First-principles data

Q: What does RPBE//rev-vdW-DF2 give for *SiI₂CH₃ decomposition to *CH₃ + *SiI₂ over the Si-terminated (021) facet of ZrSi₂ (lattice constants c < a < b) (remark: not checked against measurements)?
A: The reaction energy with each species adsorbed separately is -0.34 eV.

Task: estimate the RPBE//rev-vdW-DF2 result for the reaction Ru(C2H5)Cp(CO)2* → RuCp(CO)2* + C2H5* on Ru(10-11) (remark: this method puts whole depositions too far uphill).
Answer: reaction energy with each species adsorbed separately -1.55 eV

Q: What does rev-vdW-DF2 give for SiH₂Cl₂* → SiH₂Cl* + Cl* on Mo(111) (remark: not checked against measurements)?
A: The reaction energy with each species adsorbed separately is -2.18 eV.

Task: estimate the ωB97M-V//r²SCAN+rVV10 result for the etch step (*Cl)2(*N)AlCl → the surface without it + AlCl3(g) (AlCl3 leaving; once the site has reacted with 3 Cl2) on bare AlN(10-10) (0.93 nm² cell) (remark: not checked against measurements).
Answer: ΔE_rxn including desorption of the products 2.61 eV

Q: What does r²SCAN+rVV10 give for the reaction [I]* + HfCp(NMe2)3 → NMe2* + [I]Hf(C5H5)(NMe2)2 (HfCp(NMe2)3 = (cyclopentadienyl)tris(dimethylamido)hafnium) at a full inhibitor layer of iodoethane (bound by EtI → C2H5* + I*; 1.7 per nm²) on amorphous HfO₂ with 6.7×10¹⁴ OH/cm² (1.19 nm² cell) (remark: not checked against measurements; one patch of a glass that a learned potential made; other bonds change too)?
A: The overall energy change of reaction from isolated reactants to isolated products is -0.88 eV.

Q: What does optB88-vdW//rev-vdW-DF2 give for the surface reaction CHNH₂_ads → NH₂_ads + CH_ads over Co(0001) (remark: not checked against measurements)?
A: The reaction energy with each species adsorbed separately is -0.57 eV.

Task: estimate the RPBE//rev-vdW-DF2 result for surface decomposition of CNH₂* to CNH* + H* on the Si termination of NiSi₂(111) (remark: not checked against measurements).
Answer: reaction energy with each species adsorbed separately -0.03 eV

Task: estimate the optB88-vdW//rev-vdW-DF2 result for the reaction Al(N(CH3)2)2F* → Al(N(CH3)2)F* + N(CH3)2* on Al-terminated Al3Ta(110) (remark: this method puts whole depositions too far uphill).
Answer: reaction energy with each species adsorbed separately 0.51 eV

Task: estimate the RPBE//rev-vdW-DF2 result for the elementary step Si₂H₆* + Br* → SiH₃SiH₂* + HBr* on TiSi(210) with Si termination (b < c < a setting) (remark: not checked against measurements; an adsorbate has partly split).
Answer: reaction energy with each species adsorbed separately 0.93 eV

Q: What does r²SCAN+rVV10 give for the reaction O-H* + SiMe2(C2H4CF3)(NMe2) → O-SiMe2(C2H4CF3)* + HNMe2 (SiMe2(C2H4CF3)(NMe2) = (dimethylamino)dimethyl(3,3,3-trifluoropropyl)silane) on methylated amorphous SiO2 (a model of SiOCH), with 2.8 Si-CH3 and 1.4 OH per nm² (1.45 nm² cell) (remark: not checked against measurements; one patch of a glass that a learned potential made; the slab may have a lower form)?
A: The reaction energy before product desorption, relative to the separated reactants is -1.58 eV, the overall energy change of reaction from isolated reactants to isolated products is -1.23 eV and the desorption energy of the gaseous by-product is 0.36 eV.

Q: What does RPBE//rev-vdW-DF2 give for the fragmentation of adsorbed CH₃CH(CH₃)NCHCNCH(CH₃)CH₃ into CH₃CH(CH₃)NCHC and CH₃CH(CH₃)N adspecies on Si-terminated CoSi₂(111) (remark: not checked against measurements)?
A: The reaction energy with each species adsorbed separately is 0.42 eV.

Task: estimate the optB88-vdW//rev-vdW-DF2 result for the reaction H2O* + Cl* → HCl* + OH* on Ru/Si-terminated CsCl-type RuSi(110) (remark: not checked against measurements).
Answer: reaction energy with each species adsorbed separately 0.38 eV